At the HISS level, interstitial N in monoclinic HfO2 (P21/c) (net spin 0 μB at charge +3 and 1 μB at charge +2) (remark: such values missed their lab check) shows a vertical emission energy if radiative (electron capture at charge +3) of 3.75 eV.